{"formula": "reaction MoH2Cp2* → MoHCp2* + H* on Mo(110) precovered with 11.4 NH per nm²", "case": "1.75 nm² cell", "xc": "harmonic transition-state theory on r2SCAN+rVV10//rev-vdW-DF2", "remark": "the same calculation in rev-vdW-DF2 missed its lab check on clean surfaces' barriers; may be too fast, as any rise to the separated fragments isn't counted", "log10 of the reaction probability per collision from the gas (300 °C, if the layer doesn't block it)": -11.5}